When a (2 1 0) slab of TiTaN2 (space group P4/mmm, tetragonal) is calculated with r2SCAN, the specific surface energy is 1.78 J m-2.

When a (11-20) slab of TlCuZn10S12 (space group P3, trigonal) (against: water) is calculated with HSE06, as a correction to r2SCAN, the HSE06 ionization potential is 6.12 eV and the electron affinity χ calculated with HSE06 is 4.18 eV.

We ran r2SCAN on Au3Ti6N4 (space group P-31m, trigonal) and found that its magnetic moment per atom is 0.00 μB per atom.

When Pt5Cd2AlSi7 (space group C2/c, monoclinic) is calculated with r2SCAN, the cell volume per atom is 16.9 A^3/atom.